Relaxed structures from a DFT study of these cases:
- a Se vacancy with added 2 H near the interface of amorphous Al2O3 on monolayer WSe2
- a Se vacancy near the interface of amorphous Al2O3 on monolayer WSe2

They can include metastable forms and reference structures, such as a clean host or a free molecule. Learned potentials proposed many of the starting structures, and made any amorphous part.

A periodic cell (Al64H10O100Se31W16, charge -3, net moment 1 μB), relaxed in r2SCAN+rVV10:
221
Lattice="13.1978 0 0 0 11.4296 0 0 0 19.3007" pbc="T T T"
Se 10.901 0.613 1.587
Se 1.072 0.662 1.563
Se 4.337 0.653 1.586
Se 7.619 0.667 1.577
Se 2.673 3.521 1.592
Se 5.973 3.488 1.604
Se 9.233 3.503 1.625
Se 4.323 6.321 1.594
Se 7.632 6.33 1.562
Se 1.028 6.37 1.556
Se 2.647 9.21 1.584
Se 5.973 9.206 1.568
Se 9.275 9.154 1.554
Se 12.559 9.214 1.6
Se 12.539 3.532 1.728
Se 10.93 6.317 1.71
W 4.315 8.246 3.221
W 7.621 8.221 3.234
W 2.683 11.133 3.243
W 5.985 11.117 3.242
W 12.622 11.188 3.206
W 1.076 2.53 3.27
W 10.812 2.483 3.264
W 4.313 2.562 3.265
W 7.622 2.562 3.291
W 2.631 5.429 3.273
W 6.01 5.399 3.264
W 9.19 5.358 3.307
W 12.682 5.464 3.323
W 1.006 8.231 3.264
W 10.893 8.272 3.278
W 9.264 11.042 3.255
H 11.663 1 4.164
H 10.269 0.058 4.534
Se 1.028 0.647 4.923
Se 4.339 0.641 4.916
Se 7.648 0.613 4.928
Se 12.534 3.445 4.916
Se 2.677 3.513 4.945
Se 5.954 3.495 4.947
Se 10.909 6.341 4.937
Se 4.333 6.352 4.905
Se 2.68 9.209 4.892
Se 5.947 9.191 4.87
Se 9.241 9.171 4.926
Se 12.534 9.31 4.904
Se 9.275 3.413 5.008
Se 1.064 6.399 5.021
Se 7.603 6.366 4.973
H 1.306 7.384 7.017
H 1.681 10.98 6.954
H 9.464 6.199 7.283
H 7.39 8.803 7.449
O 12.29 0.661 7.661
O 6.898 9.564 7.798
O 9.653 10.416 7.768
O 1.447 10.572 7.805
O 1.325 2.376 7.931
O 9.378 5.504 7.944
O 1.23 7.642 7.97
Al 10.586 0.537 8.099
O 4.14 7.606 8.11
O 6.78 6.211 8.155
O 9.057 1.259 8.256
O 6.963 3.504 8.333
Al 7.984 11.045 8.343
O 6.607 0.693 8.415
O 4.199 2.028 8.41
Al 12.897 2.253 8.422
O 11.516 3.238 8.403
O 11.98 6.014 8.431
Al 5.266 9.025 8.45
O 12.055 9.031 8.354
O 4.282 4.839 8.535
Al 12.958 10.614 8.525
O 4.198 10.412 8.621
Al 5.27 3.406 8.672
Al 12.783 7.443 8.714
Al 10.807 4.776 8.836
Al 7.858 5.048 8.81
Al 5.271 6.397 8.874
Al 5.006 0.532 8.996
Al 2.638 7.408 9.014
Al 10.492 9.54 9.025
Al 2.528 2.103 9.074
Al 8.099 2.396 9.104
Al 2.395 10.372 9.341
O 9.189 3.775 9.549
O 11.292 11.113 9.65
O 5.863 8.123 9.806
O 2.241 5.943 9.896
O 9.682 8.313 9.883
O 2.625 0.566 10.016
O 0.651 10.178 10.006
O 8.265 10.589 10.099
O 13.081 1.814 10.222
Al 3.531 4.694 10.211
O 2.799 8.759 10.188
O 2.387 3.271 10.441
O 5.173 3.488 10.523
O 0.028 7.514 10.476
O 4.847 6.021 10.65
O 5.02 0.72 10.745
O 7.655 1.851 10.701
O 7.502 5.118 10.676
O 10.519 5.574 10.675
Al 11.88 0.786 11.127
Al 0.908 6.058 11.117
Al 8.41 9.05 11.09
Al 9.111 4.485 11.25
O 13.152 4.536 11.255
Al 10.579 7.333 11.277
Al 13.09 9.291 11.358
Al 8.462 0.367 11.453
Al 0.807 2.883 11.48
Al 5.642 7.716 11.47
O 10.16 0.986 11.649
Al 6.057 1.895 11.589
Al 5.943 4.818 11.596
Al 3.434 0.686 11.66
O 11.369 8.926 11.727
O 8.961 7.542 11.962
Al 2.898 8.764 11.975
O 6.78 9.001 12.009
O 10.344 3.539 12.162
Al 11.613 4.803 12.163
O 12.56 10.909 12.229
O 3.525 10.431 12.397
O 1.878 6.272 12.513
O 1.221 8.942 12.538
O 8.968 10.158 12.476
O 6.968 0.486 12.588
O 1.795 1.054 12.554
O 12.471 1.917 12.648
O 6.329 6.432 12.65
O 4.267 7.864 12.61
O 6.504 3.373 12.664
O 11.549 6.55 12.661
O 4.222 1.958 12.803
O 4.397 4.847 13.022
O 1.693 3.519 13.05
O 8.649 5.192 13.138
Al 7.991 6.822 13.146
Al 10.717 10.059 13.074
Al 10.495 1.984 13.201
Al 0.237 0.569 13.471
Al 7.253 9.741 13.581
O 8.641 2.275 13.736
Al 2.525 5.168 13.712
O 12.127 4.37 13.821
Al 4.876 6.552 13.792
Al 2.654 2.027 13.893
Al 5.129 3.296 13.921
O 10.709 0.138 14.049
Al 7.964 3.878 14.052
Al 3.85 10.445 14.133
Al 7.449 1.073 14.175
Al 11.686 7.133 14.297
O 7.781 8.111 14.336
Al 1.082 9.024 14.283
Al 0.381 3.602 14.36
O 10.848 8.753 14.388
O 5.48 10.026 14.618
O 0.403 10.607 14.692
O 3.442 6.276 14.821
O 2.783 9.168 14.842
O 7.838 10.914 14.79
O 3.255 0.526 14.869
O 0.874 1.931 14.851
O 6.062 1.877 14.943
O 10.881 2.393 14.949
O 3.581 3.271 14.944
O 6.443 4.385 14.878
O 0.094 7.708 14.938
O 1.322 4.941 15.045
Al 11.116 4.119 15.308
O 5.707 7.06 15.431
O 10.948 5.989 15.462
Al 10.563 0.738 15.73
O 9.189 4.21 15.762
Al 7.433 7.72 16.064
Al 10.459 9.029 16.139
O 12.679 3.675 16.232
O 8.806 1.278 16.304
Al 4.274 6.508 16.333
Al 5.669 10.211 16.402
O 12.185 0.621 16.499
O 9.297 7.783 16.522
Al 0.111 10.659 16.528
Al 8.138 10.975 16.543
Al 3.137 0.578 16.645
Al 6.486 4.763 16.585
Al 9.491 6.008 16.627
O 9.84 10.574 16.56
Al 5.988 1.827 16.717
Al 0.273 1.955 16.694
Al 3.501 3.524 16.705
Al 0.772 4.851 16.716
Al 2.929 9.032 16.672
O 7.624 6.062 16.815
Al 0.095 7.877 16.783
O 7.086 9.288 16.816
O 12.057 9.142 16.873
Al 8.843 2.88 16.967
O 4.705 4.863 16.982
O 1.244 9.246 16.984
O 3.981 10.448 16.959
O 6.498 0.213 17.08
O 1.44 0.538 17.055
O 4.24 1.936 17.155
O 7.048 3.178 17.263
O 1.86 3.544 17.267
O 0.39 6.345 17.432
O 3.647 7.677 17.36
O 10.222 2.812 18.01
O 10.185 5.375 18.073
H 11.77 2.259 18.342
H 10.382 3.742 18.307
O 12.766 2.143 18.401
H 10.396 5.905 18.855
H 13.064 2.764 19.101

A periodic cell (Al64H10O100Se31W16, charge -2), relaxed in r2SCAN+rVV10:
221
Lattice="13.1978 0 0 0 11.4296 0 0 0 19.3007" pbc="T T T"
Se 9.37 9.228 1.538
Se 1.164 0.718 1.564
Se 4.424 0.702 1.562
Se 7.723 0.718 1.562
Se 11.036 0.688 1.591
Se 6.057 3.549 1.593
Se 2.75 3.556 1.601
Se 9.333 3.576 1.626
Se 1.093 6.388 1.636
Se 4.409 6.38 1.572
Se 7.731 6.38 1.597
Se 12.652 9.232 1.565
Se 2.743 9.254 1.57
Se 6.069 9.258 1.551
Se 12.636 3.567 1.708
Se 11.023 6.397 1.681
W 4.409 8.293 3.211
W 7.729 8.307 3.222
W 9.377 11.131 3.191
W 2.787 11.171 3.231
W 6.071 11.175 3.213
W 12.731 11.174 3.231
W 1.138 2.58 3.288
W 4.405 2.6 3.255
W 7.707 2.617 3.266
W 10.918 2.565 3.268
W 9.35 5.436 3.308
W 12.663 5.447 3.338
W 2.775 5.451 3.274
W 6.057 5.453 3.259
W 1.098 8.317 3.262
W 10.99 8.332 3.265
H 10.272 1.052 4.169
H 11.823 0.474 4.459
Se 6.051 9.259 4.85
Se 1.145 0.677 4.911
Se 4.44 0.682 4.905
Se 7.753 0.655 4.89
Se 2.773 3.547 4.948
Se 6.049 3.546 4.928
Se 1.132 6.414 4.947
Se 4.426 6.416 4.917
Se 7.698 6.43 4.928
Se 2.785 9.259 4.891
Se 9.369 9.308 4.913
Se 12.64 9.309 4.926
Se 9.345 3.508 4.993
Se 12.606 3.45 4.952
Se 10.997 6.432 4.961
H 1.284 7.401 7.013
H 1.647 11.009 6.979
H 9.432 6.235 7.336
H 7.368 8.68 7.618
O 12.248 0.646 7.658
O 6.87 9.49 7.819
O 9.616 10.388 7.781
O 1.406 10.557 7.803
O 1.294 2.347 7.921
O 9.347 5.493 7.942
O 1.204 7.628 7.964
Al 10.547 0.507 8.111
O 6.752 6.197 8.142
O 4.108 7.576 8.108
O 9.017 1.237 8.246
O 6.943 3.477 8.331
O 12.024 9.017 8.349
O 6.55 0.618 8.366
O 4.17 2.004 8.403
Al 12.865 2.235 8.426
O 11.499 3.24 8.386
O 11.944 6.013 8.4
Al 7.943 11.002 8.352
O 4.265 4.807 8.534
Al 5.225 9 8.47
Al 12.92 10.603 8.534
O 4.149 10.381 8.614
Al 5.25 3.372 8.687
Al 12.754 7.431 8.715
Al 10.785 4.771 8.837
Al 7.827 5.035 8.81
Al 5.244 6.372 8.88
Al 4.965 0.499 8.987
Al 2.609 7.385 9.018
Al 10.463 9.516 9.038
Al 2.497 2.08 9.07
Al 8.102 2.394 9.11
Al 2.356 10.347 9.344
O 9.174 3.768 9.547
O 11.263 11.093 9.652
O 5.823 8.085 9.815
O 2.206 5.914 9.882
O 9.645 8.283 9.88
O 2.593 0.543 10.011
O 0.618 10.153 10.006
O 8.235 10.562 10.103
O 13.049 1.792 10.218
Al 3.497 4.67 10.206
O 2.767 8.733 10.19
O 2.359 3.246 10.435
O 5.154 3.453 10.528
O 0.004 7.49 10.47
O 4.989 0.691 10.735
O 7.62 1.821 10.681
O 7.472 5.097 10.669
O 10.501 5.559 10.668
O 4.81 5.987 10.65
Al 11.849 0.769 11.133
Al 0.881 6.033 11.116
Al 8.384 9.025 11.098
Al 9.089 4.48 11.251
O 13.127 4.511 11.252
Al 10.555 7.311 11.279
Al 13.062 9.269 11.361
Al 8.432 0.344 11.451
Al 0.781 2.855 11.483
Al 5.615 7.695 11.483
O 10.128 0.97 11.646
Al 6.024 1.871 11.577
Al 5.91 4.796 11.595
Al 3.405 0.66 11.655
O 11.338 8.907 11.713
O 8.938 7.518 11.967
Al 2.867 8.732 11.979
O 6.755 8.977 12.012
O 10.316 3.521 12.158
Al 11.592 4.779 12.164
O 12.527 10.885 12.231
O 3.492 10.406 12.393
O 1.763 1.038 12.547
O 1.863 6.252 12.504
O 1.19 8.917 12.539
O 8.942 10.137 12.478
O 6.938 0.471 12.578
O 12.441 1.895 12.644
O 6.304 6.407 12.65
O 4.241 7.84 12.617
O 6.483 3.35 12.662
O 11.53 6.528 12.658
O 4.196 1.935 12.796
O 4.374 4.821 13.021
O 1.667 3.499 13.051
O 8.62 5.166 13.13
Al 10.694 10.039 13.071
Al 10.466 1.966 13.203
Al 7.966 6.799 13.151
Al 0.207 0.546 13.47
Al 7.226 9.712 13.589
O 8.613 2.25 13.743
Al 2.499 5.148 13.711
O 12.1 4.345 13.821
Al 4.853 6.526 13.798
Al 2.625 2.005 13.888
Al 5.095 3.271 13.918
O 10.682 0.119 14.044
Al 7.9 3.843 14.002
Al 3.824 10.421 14.129
Al 7.414 1.048 14.166
Al 11.668 7.111 14.295
O 7.757 8.086 14.341
Al 1.056 9.002 14.283
Al 0.355 3.585 14.362
O 10.83 8.731 14.382
O 5.454 10.004 14.616
O 0.375 10.585 14.693
O 0.841 1.908 14.847
O 3.419 6.249 14.825
O 2.757 9.145 14.841
O 7.808 10.896 14.788
O 3.225 0.504 14.862
O 6.032 1.856 14.936
O 3.55 3.247 14.944
O 6.415 4.364 14.872
O 0.076 7.684 14.941
O 10.856 2.37 14.954
O 1.293 4.926 15.043
Al 11.089 4.1 15.31
O 5.685 7.036 15.435
O 10.937 5.974 15.465
Al 10.532 0.71 15.726
O 9.19 4.201 15.792
Al 7.412 7.696 16.07
Al 10.436 9 16.133
O 12.659 3.653 16.234
O 8.792 1.251 16.318
Al 4.252 6.485 16.337
Al 5.644 10.191 16.4
O 12.151 0.587 16.502
O 9.275 7.756 16.523
Al 0.083 10.63 16.526
Al 8.114 10.953 16.541
Al 3.107 0.559 16.638
Al 6.468 4.74 16.578
Al 9.473 5.979 16.626
O 9.813 10.543 16.553
Al 5.962 1.806 16.709
Al 0.227 1.921 16.675
Al 3.479 3.508 16.704
Al 0.751 4.837 16.716
Al 2.905 9.009 16.668
O 7.601 6.039 16.827
Al 0.071 7.851 16.781
O 7.059 9.266 16.818
O 12.031 9.115 16.876
Al 8.825 2.858 16.965
O 4.689 4.841 16.985
O 1.22 9.222 16.989
O 3.953 10.428 16.958
O 6.473 0.193 17.08
O 1.409 0.521 17.053
O 4.213 1.915 17.153
O 7.026 3.154 17.259
O 1.851 3.556 17.289
O 0.361 6.324 17.45
O 3.622 7.655 17.365
O 10.184 2.806 18.043
O 10.169 5.374 18.091
H 11.735 2.268 18.336
H 10.343 3.744 18.318
O 12.732 2.127 18.392
H 10.483 5.947 18.8
H 13.063 2.781 19.036

A periodic cell (Al64H10O100Se31W16, charge -2), relaxed in r2SCAN+rVV10:
221
Lattice="13.1978 0 0 0 11.4296 0 0 0 19.3007" pbc="T T T"
Se 9.328 9.251 1.526
Se 1.093 0.727 1.597
Se 4.38 0.723 1.589
Se 7.686 0.729 1.576
Se 10.977 0.758 1.597
Se 2.729 3.568 1.615
Se 6.035 3.556 1.618
Se 9.293 3.584 1.624
Se 1.08 6.422 1.627
Se 4.382 6.405 1.576
Se 7.688 6.401 1.585
Se 2.715 9.293 1.577
Se 6.027 9.293 1.56
Se 12.633 9.269 1.552
Se 12.65 3.622 1.671
Se 10.992 6.423 1.665
W 4.375 8.319 3.219
W 7.686 8.325 3.214
W 10.973 8.364 3.236
W 9.348 11.144 3.192
W 6.04 11.203 3.239
W 12.613 11.172 3.204
W 1.091 2.619 3.295
W 4.376 2.614 3.276
W 7.689 2.608 3.291
W 10.966 2.662 3.304
W 2.751 5.474 3.277
W 6.03 5.476 3.263
W 9.314 5.46 3.293
W 12.641 5.481 3.325
W 1.069 8.347 3.251
W 2.733 11.199 3.25
H 10.951 11.322 4.133
H 10.993 1.54 4.563
Se 1.009 0.689 4.905
Se 4.391 0.702 4.931
Se 7.766 0.671 4.913
Se 6.026 3.568 4.94
Se 4.395 6.439 4.923
Se 1.103 6.453 4.937
Se 7.672 6.452 4.922
Se 10.965 6.472 4.937
Se 2.743 9.283 4.896
Se 6.019 9.279 4.859
Se 9.319 9.295 4.897
Se 12.607 9.336 4.925
Se 2.738 3.569 4.955
Se 9.32 3.556 4.983
Se 12.632 3.556 4.981
H 1.292 7.409 7.013
H 1.645 11.017 6.976
H 9.442 6.229 7.336
H 7.377 8.672 7.625
O 12.255 0.641 7.66
O 6.88 9.484 7.819
O 9.625 10.38 7.777
O 1.414 10.559 7.8
O 1.302 2.344 7.923
O 9.356 5.486 7.94
O 1.213 7.625 7.967
Al 10.555 0.5 8.11
O 6.762 6.191 8.14
O 4.118 7.571 8.109
O 9.027 1.229 8.249
O 6.952 3.471 8.331
O 12.032 9.01 8.347
O 6.56 0.613 8.368
O 4.179 1.999 8.403
Al 12.873 2.229 8.428
O 11.508 3.235 8.384
O 11.952 6.008 8.396
Al 7.952 10.996 8.352
O 4.274 4.803 8.534
Al 5.234 8.995 8.471
Al 12.929 10.596 8.531
O 4.159 10.376 8.612
Al 5.259 3.367 8.686
Al 12.763 7.425 8.714
Al 10.794 4.766 8.836
Al 7.837 5.028 8.81
Al 5.255 6.366 8.879
Al 4.974 0.494 8.986
Al 2.619 7.38 9.019
Al 10.471 9.51 9.037
Al 2.506 2.075 9.07
Al 8.109 2.387 9.11
Al 2.364 10.343 9.34
O 9.183 3.761 9.546
O 11.271 11.085 9.652
O 5.835 8.078 9.814
O 2.216 5.909 9.883
O 9.655 8.276 9.879
O 2.602 0.537 10.01
O 0.627 10.145 10.003
O 8.245 10.555 10.102
O 13.057 1.785 10.219
Al 3.507 4.665 10.207
O 2.778 8.73 10.188
O 2.368 3.24 10.436
O 5.162 3.449 10.527
O 0.011 7.482 10.47
O 4.998 0.685 10.734
O 7.629 1.814 10.682
O 7.481 5.091 10.669
O 10.511 5.552 10.666
O 4.821 5.982 10.65
Al 11.858 0.761 11.133
Al 0.891 6.026 11.116
Al 8.393 9.018 11.098
Al 9.098 4.472 11.25
O 13.136 4.504 11.252
Al 10.565 7.304 11.279
Al 13.072 9.262 11.36
Al 8.442 0.337 11.451
Al 0.791 2.848 11.483
Al 5.624 7.687 11.482
O 10.137 0.962 11.646
Al 6.033 1.864 11.578
Al 5.92 4.79 11.596
Al 3.414 0.654 11.655
O 11.348 8.9 11.716
O 8.947 7.51 11.966
Al 2.878 8.729 11.977
O 6.764 8.97 12.012
O 10.325 3.514 12.157
Al 11.601 4.771 12.164
O 12.54 10.878 12.228
O 3.503 10.4 12.393
O 1.773 1.031 12.546
O 1.87 6.243 12.505
O 1.201 8.909 12.536
O 8.95 10.129 12.478
O 6.947 0.463 12.579
O 12.45 1.887 12.644
O 4.249 7.833 12.616
O 6.492 3.344 12.662
O 6.313 6.401 12.65
O 11.539 6.52 12.658
O 4.206 1.929 12.796
O 4.384 4.815 13.021
O 1.677 3.491 13.052
O 8.629 5.159 13.13
Al 10.7 10.029 13.072
Al 10.476 1.958 13.202
Al 7.976 6.791 13.15
Al 0.217 0.538 13.468
Al 7.234 9.705 13.588
O 8.624 2.243 13.742
Al 2.509 5.14 13.712
O 12.109 4.337 13.821
Al 4.862 6.52 13.797
Al 2.635 1.998 13.887
Al 5.105 3.264 13.918
O 10.691 0.109 14.043
Al 7.912 3.836 14.005
Al 3.833 10.415 14.129
Al 7.425 1.041 14.167
Al 11.676 7.102 14.294
O 7.767 8.079 14.34
Al 1.066 8.994 14.281
Al 0.365 3.577 14.362
O 10.838 8.722 14.383
O 5.463 9.996 14.616
O 0.385 10.576 14.691
O 0.849 1.899 14.847
O 3.428 6.242 14.825
O 2.767 9.137 14.84
O 7.818 10.887 14.788
O 3.234 0.498 14.862
O 6.042 1.848 14.936
O 3.56 3.24 14.944
O 6.425 4.356 14.872
O 0.084 7.676 14.939
O 10.866 2.361 14.954
O 1.302 4.918 15.044
Al 11.098 4.091 15.31
O 5.694 7.03 15.434
O 10.945 5.965 15.465
Al 10.54 0.7 15.725
O 9.197 4.191 15.789
Al 7.42 7.688 16.069
Al 10.444 8.991 16.133
O 12.67 3.643 16.234
O 8.799 1.243 16.316
Al 4.262 6.478 16.337
Al 5.652 10.183 16.4
O 12.158 0.576 16.5
O 9.283 7.748 16.524
Al 0.092 10.619 16.526
Al 8.122 10.944 16.541
Al 3.115 0.552 16.637
Al 6.477 4.731 16.579
Al 9.48 5.971 16.624
O 9.821 10.534 16.554
Al 5.971 1.798 16.709
Al 0.23 1.908 16.671
Al 3.49 3.502 16.705
Al 0.762 4.828 16.717
Al 2.914 9.002 16.667
O 7.61 6.031 16.825
Al 0.08 7.842 16.779
O 7.068 9.258 16.818
O 12.04 9.105 16.876
Al 8.835 2.85 16.965
O 4.7 4.835 16.986
O 1.229 9.213 16.988
O 3.961 10.421 16.957
O 6.481 0.185 17.081
O 1.417 0.513 17.051
O 4.223 1.908 17.153
O 7.035 3.145 17.26
O 1.865 3.555 17.293
O 0.368 6.316 17.449
O 3.632 7.649 17.364
O 10.197 2.798 18.039
O 10.177 5.363 18.088
H 11.745 2.263 18.337
H 10.352 3.736 18.316
O 12.742 2.116 18.39
H 10.48 5.936 18.802
H 13.084 2.776 19.022

A periodic cell (Al64H10O100Se31W16, charge -2), relaxed in r2SCAN+rVV10:
221
Lattice="13.1978 0 0 0 11.4296 0 0 0 19.3007" pbc="T T T"
Se 7.723 0.811 1.54
Se 6.088 9.348 1.537
Se 9.392 9.304 1.524
Se 1.174 0.804 1.552
Se 4.439 0.79 1.557
Se 11.006 0.765 1.583
Se 6.101 3.629 1.585
Se 9.377 3.64 1.623
Se 2.799 3.652 1.575
Se 1.129 6.493 1.609
Se 4.447 6.472 1.552
Se 7.761 6.455 1.576
Se 2.766 9.352 1.552
Se 12.68 9.356 1.56
Se 12.695 3.679 1.657
Se 11.049 6.49 1.657
W 4.44 2.693 3.243
W 11.036 2.661 3.236
W 6.091 5.535 3.243
W 1.12 8.418 3.24
W 4.432 8.385 3.194
W 7.742 8.378 3.205
W 11.029 8.423 3.248
W 9.339 11.201 3.223
W 2.794 11.263 3.218
W 6.093 11.264 3.21
W 12.716 11.297 3.184
W 1.176 2.688 3.25
W 7.742 2.68 3.268
W 2.812 5.548 3.25
W 9.384 5.512 3.288
W 12.7 5.547 3.304
H 11.756 1.161 4.149
H 10.334 0.288 4.484
Se 6.068 9.341 4.839
Se 1.131 0.774 4.893
Se 4.446 0.773 4.892
Se 7.742 0.752 4.908
Se 2.802 3.642 4.924
Se 6.083 3.634 4.92
Se 12.677 3.586 4.937
Se 1.161 6.516 4.921
Se 4.457 6.506 4.898
Se 7.729 6.496 4.914
Se 11.031 6.517 4.936
Se 9.361 9.329 4.89
Se 2.801 9.351 4.873
Se 12.648 9.453 4.896
Se 9.424 3.549 4.956
H 1.288 7.401 7.007
H 1.647 10.998 6.968
H 9.431 6.215 7.325
H 7.366 8.641 7.647
O 12.245 0.63 7.652
O 6.872 9.46 7.82
O 9.612 10.367 7.776
O 1.405 10.548 7.793
O 1.292 2.334 7.919
O 9.347 5.477 7.936
O 1.205 7.617 7.963
Al 10.544 0.488 8.104
O 6.752 6.181 8.137
O 4.108 7.559 8.107
O 9.015 1.216 8.248
O 6.944 3.458 8.329
O 12.021 8.999 8.338
O 6.545 0.588 8.355
O 4.169 1.987 8.4
Al 12.864 2.218 8.422
O 11.498 3.224 8.377
O 11.945 5.997 8.395
Al 7.941 10.979 8.353
O 4.266 4.789 8.531
Al 5.223 8.982 8.47
Al 12.919 10.585 8.521
O 4.146 10.363 8.608
Al 5.25 3.354 8.684
Al 12.755 7.415 8.709
Al 10.786 4.755 8.83
Al 7.827 5.018 8.805
Al 5.244 6.354 8.876
Al 4.962 0.48 8.981
Al 2.608 7.369 9.017
Al 10.463 9.498 9.033
Al 2.496 2.064 9.066
Al 8.106 2.38 9.108
Al 2.353 10.331 9.336
O 9.176 3.753 9.543
O 11.261 11.074 9.646
O 5.822 8.066 9.814
O 2.205 5.898 9.879
O 9.645 8.267 9.877
O 2.591 0.525 10.007
O 0.615 10.134 9.994
O 8.233 10.543 10.103
O 13.047 1.775 10.213
Al 3.495 4.653 10.203
O 2.767 8.718 10.187
O 2.359 3.229 10.433
O 5.155 3.434 10.525
O 0.001 7.473 10.465
O 4.81 5.969 10.647
O 4.988 0.672 10.73
O 7.618 1.802 10.676
O 7.472 5.08 10.665
O 10.502 5.543 10.664
Al 11.848 0.75 11.127
Al 0.879 6.016 11.112
Al 8.384 9.007 11.098
Al 9.09 4.466 11.246
O 13.126 4.494 11.248
Al 10.556 7.294 11.276
Al 8.431 0.327 11.449
Al 13.062 9.253 11.355
Al 0.779 2.838 11.479
Al 5.614 7.677 11.481
O 10.127 0.952 11.642
Al 6.022 1.853 11.572
Al 5.91 4.779 11.591
Al 3.404 0.642 11.651
O 11.339 8.89 11.713
O 8.939 7.5 11.965
Al 2.868 8.717 11.975
O 6.755 8.958 12.011
O 10.316 3.504 12.152
Al 11.591 4.762 12.161
O 12.531 10.869 12.223
O 3.494 10.389 12.39
O 1.763 1.019 12.544
O 1.86 6.233 12.501
O 1.191 8.901 12.533
O 8.941 10.119 12.476
O 6.936 0.455 12.574
O 12.441 1.878 12.639
O 6.304 6.389 12.647
O 4.24 7.821 12.614
O 6.483 3.333 12.658
O 11.531 6.511 12.655
O 4.196 1.918 12.792
O 1.665 3.48 13.048
O 4.373 4.803 13.018
O 8.619 5.148 13.126
Al 7.966 6.78 13.149
Al 10.691 10.019 13.07
Al 10.467 1.949 13.198
Al 0.206 0.528 13.465
Al 7.224 9.692 13.588
O 8.613 2.232 13.739
Al 2.497 5.13 13.708
O 12.098 4.327 13.818
Al 4.853 6.507 13.795
Al 2.623 1.987 13.884
Al 5.092 3.252 13.914
O 10.685 0.1 14.04
Al 7.892 3.823 13.989
Al 3.824 10.404 14.126
Al 7.414 1.03 14.163
Al 11.668 7.093 14.292
O 7.757 8.067 14.339
Al 1.056 8.985 14.278
Al 0.353 3.566 14.359
O 10.829 8.712 14.38
O 5.454 9.985 14.614
O 0.374 10.567 14.689
O 0.839 1.889 14.844
O 3.418 6.23 14.822
O 2.756 9.128 14.837
O 7.808 10.878 14.785
O 3.224 0.487 14.859
O 6.032 1.838 14.932
O 10.856 2.352 14.95
O 3.549 3.229 14.94
O 6.414 4.346 14.868
O 0.076 7.667 14.936
O 1.291 4.908 15.04
Al 11.087 4.082 15.308
O 5.685 7.016 15.433
O 10.938 5.958 15.463
Al 10.532 0.691 15.722
O 9.195 4.185 15.796
Al 7.412 7.676 16.069
Al 10.435 8.98 16.131
O 12.658 3.635 16.231
O 8.792 1.234 16.315
Al 4.252 6.467 16.334
Al 5.643 10.172 16.398
O 12.149 0.569 16.5
O 9.274 7.738 16.522
O 9.813 10.524 16.549
Al 0.082 10.611 16.524
Al 8.113 10.935 16.537
Al 3.105 0.541 16.634
Al 6.467 4.722 16.575
Al 9.474 5.96 16.626
Al 5.961 1.788 16.706
Al 0.223 1.903 16.673
Al 3.478 3.49 16.702
Al 0.75 4.818 16.713
Al 2.904 8.992 16.664
O 7.601 6.02 16.826
Al 0.072 7.833 16.776
O 7.059 9.248 16.815
O 12.031 9.095 16.873
Al 8.825 2.841 16.963
O 4.688 4.823 16.982
O 1.22 9.204 16.985
O 3.952 10.411 16.954
O 6.473 0.175 17.077
O 1.407 0.504 17.05
O 4.212 1.897 17.149
O 7.025 3.135 17.254
O 1.849 3.537 17.286
O 0.361 6.306 17.446
O 3.622 7.638 17.361
O 10.181 2.793 18.044
O 10.177 5.364 18.093
H 11.728 2.259 18.333
H 10.337 3.731 18.321
O 12.725 2.116 18.391
H 10.493 5.944 18.794
H 13.061 2.787 19.016
